1. amorphous InGaZnO4 (a-InGaZnO4), O atom (bonded to 1 In and 2 Ga; 3.24 Å from the defect) at an O vacancy (charge +2; the missing O was bonded to 2 Ga and 1 Zn; nearest metals Zn at 1.9 Å, Ga at 2.1 Å, Ga at 2.7 Å, In at 3.6 Å and Ga at 3.8 Å): DFT-r2SCAN (remark: such values missed their lab check; a learned potential made the glass; includes a lasting rearrangement of the glass) NQCC C_Q for ¹⁷O 6.33 MHz, EFG asymmetry parameter η 0.12